Calculated properties

Within r2SCAN on HSE06 geometries, a gold-on-aluminum substitution (Au$_\text{Al}$) in alpha-Al$_{2}$O$_{3}$ in R$\bar{3}$c (charge +1, spin 1/2, about C1 symmetry, nucleus: O with 3 Al at 1.90 to 2.08 Å and 1 Au at 2.01 Å, 2.01 Å from the atom with the most spin) is found to have a ¹⁷O C$_{Q}$ of -6.59 MHz and a net spin within the atom's Voronoi cell of 0.029 electrons.

Antisite disorder in Ni2Al3 in P-3m1 (long-range order parameter 0.50, where 1 is ordered and 0 random) was studied in GGA-PBEsol (remark: the lattice partly rebuilt itself on relaxing; not fully relaxed), where its minimum interatomic distance r$_{min}$ for Ni-Ni pairs equals 2.34 Å, its minimum Ni–Al nearest-neighbor distance equals 2.25 Å and its minimum interatomic distance r$_{min}$ for Al-Al pairs equals 2.47 Å.